4H-SiC (P63mc), Ru on Si's site, 4H polytype, hexagonal (h) Si site, neutral
functional: r2SCAN
distance between Ru and its 3 nearest C neighbours: 1.99 Å
Ru–C bond-stretching stiffness for each of the 3 C atoms closest to Ru: 10.9 eV/Å²
Ru–C distance (4th nearest C atom): 2.01 Å
spring constant along the line from ruthenium to the 4th closest carbon atom: 11.4 eV/Å²